Computed values

crystal & case & functional & remark & result \\
\hline
CdI2-type hafnium disulfide & substitutional O on the S site & r²SCAN+rVV10 & - & Bader charge of the O atom in charge state 0 -1.33 e \\
model SiOCH: methylated a-SiO$_2$, 2.8 Si-CH$_3$ nm⁻², 1.4 OH nm⁻² & reaction MeSO3H → O3SMe* + H* (by O-H scission, opening one of the surface's Si-O bonds; MeSO3H = methanesulfonic acid), 1.45 nm² of surface per supercell & HSE06-D3(BJ)//r²SCAN+rVV10 & not checked against measurements; one patch of a glass that a learned potential made; the slab may have a lower form & reaction energy before product desorption, relative to the separated reactants 0.33 eV \\